Calculated properties

According to PBE, HfSi₃O₈ [No. 5] (remark: doubtful: it includes the strain energy of another functional's geometry) has a formation energy per atom of -2.80 eV per atom.
At the r2SCAN level, Ga3As2Sb [P3m1] shows a formation energy per atom of -0.35 eV per atom.